{"formula": "CrCS", "sg": "Pmn21", "case": "(100) surface, 4.3 Å film", "xc": "HSEsol", "remark": "doubtful: this k-mesh is coarse for a metal", "valence band maximum below the vacuum level [eV]": 5.2}
{"formula": "(001)-oriented Fe3Mn2 surface", "sg": "#12", "case": "13.3 Å thick film", "xc": "DFT (PBEsol)", "work function [eV]": 4.1}